Computed values

When the (001) surface of Cs5AuBr4 (I4/mmm) (18.0 Å film) is calculated with PBEsol, the surface energy is 0.1 J/m². We ran PBEsol on a (010) slab of monoclinic Pb3CdSeTe3 (Cm) (6.6 Å thin film) and found that its surface energy is 0.5 J/m². We ran HSE12s on a (111) slab of cubic Sc2Ir6B (Fm-3m) (18.4 Å thin film) (remark: doubtful: it includes the strain energy of another functional's geometry) and found that its surface energy is 2.8 J/m². When a (100) slab of tetragonal BaPd2Ag4 (I4/mmm) (7.0 Å thin film) is calculated with LDA (remark: doubtful: it includes the strain energy of another functional's geometry), the surface energy is 1.2 J/m².